Within r²SCAN, hexagonal YNi4B (space group P6/mmm, No. 191) is found to have a resistivity rise at 300 K of 0.38 % per K, a resistivity at 77 K of 2.6 μΩ cm, a resistivity of 8nm wire along best of three axes at 300 K of 15 μΩ cm, a current weighted mean free path at 300 K of 9.5 nm, a Drude lifetime at 300 K of 20 fs and an electronic thermal conductivity by Wiedemann Franz at 300 K of 40 W/(m K).
Within r²SCAN, A7 phosphorus (space group R-3m, No. 166) is found to have a resistivity rise at 300 K of 0.39 % per K, a resistivity at 77 K of 4.7 μΩ cm, a resistivity of 8nm wire along best of three axes at 300 K of 84 μΩ cm, a current weighted mean free path at 300 K of 15 nm, a Drude lifetime at 300 K of 12 fs and an electronic thermal conductivity by Wiedemann Franz at 300 K of 19 W/(m K).
Within r²SCAN, tetragonal Sc4SbTe3 (space group I4/mmm, No. 139) is found to have a resistivity rise at 300 K of 0.35 % per K, a resistivity at 77 K of 7.0 μΩ cm, a resistivity of 8nm wire along best of three axes at 300 K of 42 μΩ cm, a current weighted mean free path at 300 K of 4.4 nm, a Drude lifetime at 300 K of 7.6 fs and an electronic thermal conductivity by Wiedemann Franz at 300 K of 19 W/(m K).
Zr5Sb3As (space group P63/mcm) was studied in PBEsol + SOC, where its resistivity rise at 300 K equals 0.36 % per K, its resistivity at 77 K equals 11 μΩ cm, its resistivity of 8nm wire along best of three axes at 300 K equals 58 μΩ cm, its current weighted mean free path at 300 K equals 3.2 nm, its Drude lifetime at 300 K equals 7.9 fs and its electronic thermal conductivity by Wiedemann Franz at 300 K equals 11 W/(m K).
cubic Li2PtIn (space group F-43m, No. 216) was studied in PBEsol + SOC, where its resistivity rise at 300 K equals 0.36 % per K, its resistivity at 77 K equals 1.8 μΩ cm, its resistivity of 8nm wire along best of three axes at 300 K equals 23 μΩ cm, its current weighted mean free path at 300 K equals 11 nm, its Drude lifetime at 300 K equals 11 fs and its electronic thermal conductivity by Wiedemann Franz at 300 K equals 77 W/(m K).
hexagonal HfMoAs (space group P-62m, No. 189) was studied in PBEsol + SOC, where its resistivity rise at 300 K equals 0.37 % per K, its resistivity at 77 K equals 9.7 μΩ cm, its resistivity of 8nm wire along best of three axes at 300 K equals 47 μΩ cm, its current weighted mean free path at 300 K equals 5.2 nm, its Drude lifetime at 300 K equals 15 fs and its electronic thermal conductivity by Wiedemann Franz at 300 K equals 11 W/(m K).
Within r²SCAN, orthorhombic Ba2CuAu (space group Pmc21, No. 26) is found to have a resistivity rise at 300 K of 0.34 % per K, a resistivity at 77 K of 16 μΩ cm, a resistivity of 8nm wire along best of three axes at 300 K of 79 μΩ cm, a current weighted mean free path at 300 K of 5.1 nm, a Drude lifetime at 300 K of 13 fs and an electronic thermal conductivity by Wiedemann Franz at 300 K of 11 W/(m K).
orthorhombic YCu2 (space group Imma, No. 74) was studied in r²SCAN, where its resistivity rise at 300 K equals 0.35 % per K, its resistivity at 77 K equals 6.0 μΩ cm, its resistivity of 8nm wire along best of three axes at 300 K equals 30 μΩ cm, its current weighted mean free path at 300 K equals 5.1 nm, its Drude lifetime at 300 K equals 8.6 fs and its electronic thermal conductivity by Wiedemann Franz at 300 K equals 24 W/(m K).
Within r²SCAN, cubic Cu3AsS4 (space group P-43m, No. 215) is found to have a resistivity rise at 300 K of 0.37 % per K, a resistivity at 77 K of 10 μΩ cm, a resistivity of 8nm wire along best of three axes at 300 K of 120 μΩ cm, a current weighted mean free path at 300 K of 6.0 nm, a Drude lifetime at 300 K of 15 fs and an electronic thermal conductivity by Wiedemann Franz at 300 K of 10 W/(m K).
orthorhombic CaMg2Rh (space group Pnma, No. 62) was studied in r²SCAN, where its resistivity rise at 300 K equals 0.36 % per K, its resistivity at 77 K equals 3.3 μΩ cm, its resistivity of 8nm wire along best of three axes at 300 K equals 31 μΩ cm, its current weighted mean free path at 300 K equals 9.9 nm, its Drude lifetime at 300 K equals 17 fs and its electronic thermal conductivity by Wiedemann Franz at 300 K equals 37 W/(m K).
hexagonal SmPtP (space group P-6m2, No. 187) was studied in r²SCAN, where its resistivity rise at 300 K equals 0.36 % per K, its resistivity at 77 K equals 6.1 μΩ cm, its resistivity of 8nm wire along best of three axes at 300 K equals 42 μΩ cm, its current weighted mean free path at 300 K equals 6.0 nm, its Drude lifetime at 300 K equals 9.1 fs and its electronic thermal conductivity by Wiedemann Franz at 300 K equals 20 W/(m K).
Within r²SCAN, Nd2Zn17 (space group R-3m) is found to have a resistivity rise at 300 K of 0.35 % per K, a resistivity at 77 K of 3.2 μΩ cm, a resistivity of 8nm wire along best of three axes at 300 K of 39 μΩ cm, a current weighted mean free path at 300 K of 12 nm, a Drude lifetime at 300 K of 15 fs and an electronic thermal conductivity by Wiedemann Franz at 300 K of 41 W/(m K).
HgSb2 (space group P-3m1) was studied in PBEsol + SOC, where its resistivity rise at 300 K equals 0.34 % per K, its resistivity at 77 K equals 5.1 μΩ cm, its resistivity of 8nm wire along best of three axes at 300 K equals 43 μΩ cm, its current weighted mean free path at 300 K equals 7.5 nm, its Drude lifetime at 300 K equals 6.3 fs and its electronic thermal conductivity by Wiedemann Franz at 300 K equals 32 W/(m K).
half-Heusler MgCuSn was studied in PBEsol + SOC, where its resistivity rise at 300 K equals 0.36 % per K, its resistivity at 77 K equals 0.93 μΩ cm, its resistivity of 8nm wire along best of three axes at 300 K equals 18 μΩ cm, its current weighted mean free path at 300 K equals 19 nm, its Drude lifetime at 300 K equals 18 fs and its electronic thermal conductivity by Wiedemann Franz at 300 K equals 130 W/(m K).
Within r²SCAN, NiAs-type scandium monotelluride is found to have a resistivity rise at 300 K of 0.36 % per K, a resistivity at 77 K of 7.2 μΩ cm, a resistivity of 8nm wire along best of three axes at 300 K of 38 μΩ cm, a current weighted mean free path at 300 K of 4.8 nm, a Drude lifetime at 300 K of 11 fs and an electronic thermal conductivity by Wiedemann Franz at 300 K of 17 W/(m K).
Sc4As2PS (space group P2/m) was studied in r²SCAN, where its resistivity rise at 300 K equals 0.40 % per K, its resistivity at 77 K equals 1.4 μΩ cm, its resistivity of 8nm wire along best of three axes at 300 K equals 44 μΩ cm, its current weighted mean free path at 300 K equals 14 nm, its Drude lifetime at 300 K equals 20 fs and its electronic thermal conductivity by Wiedemann Franz at 300 K equals 47 W/(m K).
half-Heusler MgCuSb (space group F-43m, No. 216) was studied in r²SCAN, where its resistivity rise at 300 K equals 0.36 % per K, its resistivity at 77 K equals 4.3 μΩ cm, its resistivity of 8nm wire along best of three axes at 300 K equals 80 μΩ cm, its current weighted mean free path at 300 K equals 27 nm, its Drude lifetime at 300 K equals 40 fs and its electronic thermal conductivity by Wiedemann Franz at 300 K equals 28 W/(m K).
Within r²SCAN, Fe3C-type Pd3Si is found to have a resistivity rise at 300 K of 0.36 % per K, a resistivity at 77 K of 4.2 μΩ cm, a resistivity of 8nm wire along best of three axes at 300 K of 48 μΩ cm, a current weighted mean free path at 300 K of 14 nm, a Drude lifetime at 300 K of 26 fs and an electronic thermal conductivity by Wiedemann Franz at 300 K of 30 W/(m K).
Within PBEsol + SOC, tetragonal YAgSb2 (space group P4/nmm, No. 129) is found to have a resistivity rise at 300 K of 0.35 % per K, a resistivity at 77 K of 4.2 μΩ cm, a resistivity of 8nm wire along best of three axes at 300 K of 42 μΩ cm, a current weighted mean free path at 300 K of 11 nm, a Drude lifetime at 300 K of 11 fs and an electronic thermal conductivity by Wiedemann Franz at 300 K of 32 W/(m K).
Nb5Pd4P4 (space group I4/m) was studied in r²SCAN, where its resistivity rise at 300 K equals 0.37 % per K, its resistivity at 77 K equals 10 μΩ cm, its resistivity of 8nm wire along best of three axes at 300 K equals 96 μΩ cm, its current weighted mean free path at 300 K equals 3.7 nm, its Drude lifetime at 300 K equals 10 fs and its electronic thermal conductivity by Wiedemann Franz at 300 K equals 10 W/(m K).
tetragonal HfPdPtAu (space group I-4m2, No. 119) was studied in PBEsol + SOC, where its resistivity rise at 300 K equals 0.35 % per K, its resistivity at 77 K equals 1.6 μΩ cm, its resistivity of 8nm wire along best of three axes at 300 K equals 19 μΩ cm, its current weighted mean free path at 300 K equals 18 nm, its Drude lifetime at 300 K equals 26 fs and its electronic thermal conductivity by Wiedemann Franz at 300 K equals 82 W/(m K).
hexagonal LuAgSn (space group P-62m, No. 189) was studied in PBEsol + SOC, where its resistivity rise at 300 K equals 0.35 % per K, its resistivity at 77 K equals 7.6 μΩ cm, its resistivity of 8nm wire along best of three axes at 300 K equals 45 μΩ cm, its current weighted mean free path at 300 K equals 17 nm, its Drude lifetime at 300 K equals 33 fs and its electronic thermal conductivity by Wiedemann Franz at 300 K equals 20 W/(m K).
Within r²SCAN, cubic ZrCu4Zn (space group F-43m, No. 216) is found to have a resistivity rise at 300 K of 0.36 % per K, a resistivity at 77 K of 7.5 μΩ cm, a resistivity of 8nm wire along best of three axes at 300 K of 98 μΩ cm, a current weighted mean free path at 300 K of 13 nm, a Drude lifetime at 300 K of 36 fs and an electronic thermal conductivity by Wiedemann Franz at 300 K of 16 W/(m K).
Within r²SCAN, cubic ScZr3O (space group Pm-3m, No. 221) is found to have a resistivity rise at 300 K of 0.37 % per K, a resistivity at 77 K of 7.8 μΩ cm, a resistivity of 8nm wire along best of three axes at 300 K of 61 μΩ cm, a current weighted mean free path at 300 K of 2.4 nm, a Drude lifetime at 300 K of 5.6 fs and an electronic thermal conductivity by Wiedemann Franz at 300 K of 15 W/(m K).